First-principles data

monoclinic HfO$_{2}$ [P2$_{1}$/c], Hf-site vacancy, charge +1, spin 1/2, about C1 symmetry, nucleus: Hf with 7 O at 2.04 to 2.22 Å, 2.22 Å from the atom with the most spin / hybrid DFT (HSE06) (remark: a lower, rearranged state exists; the state is in doubt; the isotropic part lacks core polarization) / ¹⁷⁷Hf Fermi contact hyperfine interaction: -11.3 MHz / axial part (A∥ − A$_{iso}$)/2 of the ¹⁷⁷Hf hyperfine tensor: -0.71 MHz